Task: estimate the r²SCAN result for a (010)-oriented surface of Hf3 O12 Sn1 Sr4 [P$\bar{1}$, #2] (terminated by 2 O over Sr$_{2}$HfSnO$_{2}$, from the bulk band edges).
Answer: ionization potential 6.72 eV

Task: estimate the HSE06 result for the (110) surface of MgFeSi2O6 [C2/c] (ending in O over Fe, from the bulk band edges).
Answer: ionization potential 6.04 eV

Task: estimate the HSE06 result for a (0001)-oriented surface of benitoite-type BaTiSi$_{3}$O$_{9}$ (terminated by half a layer of BaTi over 3 O, from the bulk band edges).
Answer: ionization potential 4.70 eV

Q: What does HSE06 give for a (210)-oriented surface of clausthalite (PbSe) (terminated by half a layer of PbSe over PbSe, from the bulk band edges)?
A: The ionization potential is 4.58 eV.

Q: What does HSE06 give for a (10$\bar{1}$4)-oriented surface of ilmenite-type NiMnO$_{3}$ (terminated by O over 2 O, from the bulk band edges)?
A: The ionization potential is 7.93 eV.

Q: What does HSE06 give for a (21$\bar{1}$)-oriented surface of Lu1 O3 Y1 [C2, #5] (terminated by 3 O over 6 O, from the bulk band edges)?
A: The ionization potential is 6.91 eV.

Task: estimate the r2SCAN+U result for the (11-1) surface of CeNbO4 [C2/c] (ending in O over Nb, from the bulk band edges).
Answer: ionization potential 5.60 eV

Q: What does HSE06 give for a (001)-oriented surface of Al7 Bi4 Co1 O18 [P2, #3] (terminated by Bi (out of BiAl) over 2 O, Al (out of BiAl), O, O and CoAlO, from the bulk band edges)?
A: The ionization potential is 6.20 eV.

Task: estimate the HSE06 result for a (100)-oriented surface of C$_{9}$H$_{9}$ClCuN$_{5}$ [P$\bar{1}$, #2] (terminated by H (out of CNH) over C (out of CH), 2 H (out of C$_{2}$H$_{3}$), C$_{2}$H (out of C$_{2}$H$_{3}$), H (out of CH), C, CN (out of CNH) and N, from the bulk band edges).
Answer: ionization potential 5.68 eV

Q: What does r²SCAN give for a (110)-oriented surface of Al1 In2 N3 [Cmc2$_{1}$, #36] (terminated by N over In, from the bulk band edges)?
A: The ionization potential is 5.67 eV.

Task: estimate the HSE06 result for the (0001) surface of rhombohedral AgBiSe2 [R-3m] (ending in half a plane of Ag over Se, from the bulk band edges).
Answer: ionization potential 4.98 eV

Q: What does HSE06 give for a (11$\bar{2}$0)-oriented surface of Al1 As1 S1 Zn1 [R3m, #160] (terminated by Al1 As1 S1 Zn1 over Al1 As1 S1 Zn1, from the bulk band edges)?
A: The ionization potential is 5.85 eV.

Q: What does r²SCAN give for a (110)-oriented surface of Ba1 O12 Sr3 Ti4 [I4mm, #107] (terminated by half a layer of O over Sr$_{2}$Ti$_{2}$O$_{2}$, from the bulk band edges)?
A: The ionization potential is 6.39 eV.

Q: What does HSE06 give for a (100)-oriented surface of orthorhombic AgF$_{2}$ (terminated by half a layer of Ag over F, from the bulk band edges)?
A: The ionization potential is 8.52 eV.

Q: What does r2SCAN+rVV10 give for a (310)-oriented surface of Cd1 Mg2 S2 Se1 [Cmc2$_{1}$, #36] (terminated by MgCdSeS over MgS, from the bulk band edges)?
A: The ionization potential is 6.67 eV.

Task: estimate the r²SCAN result for a (110)-oriented surface of Hg2 S3 Zn1 [Cmc2$_{1}$, #36] (terminated by S over HgZnS, from the bulk band edges).
Answer: ionization potential 5.80 eV